* O₄SbSc (#65): LDA formation energy per atom -2.71 eV/atom
* zircon-type LuO₄P (#141), at 4 gigapascals: HSE06 computed direct gap E_g,dir 8.229 eV; vs observed: LuO4P (I41/amd) at ambient pressure: band gap = 8.27 eV (approximate value)